DFT results

## hydroxylated monoclinic HfO2(-111), with 2.3 terminal OH and 2.3 bridging OH per nm², surface O atom (bonded to H and Hf, and to Ir of the adsorbate; 0.1 Å above the adsorbate-free surface's top heavy atom) beside the adsorbed product of the step O-H* + Ir(acac)3 → O-Ir(acac)2* + Hacac, coverage 0.76 per nm²
r2SCAN ΔSCF on r2SCAN+rVV10 geometries results
remark: its lab check passed, but had no case like this; the product may have lower forms
O 1s core ionization energy (relative to the vacuum level of the surface with no adsorbate, calibrated using one experimental peak): 536.64 eV
XPS chemical shift of O 1s from the substrate component: 1.44 eV
initial-state component of the O 1s binding energy shift with respect to the substrate line: 0.68 eV
final-state relaxation term in BE(O 1s) − BE(substrate O 1s): 0.76 eV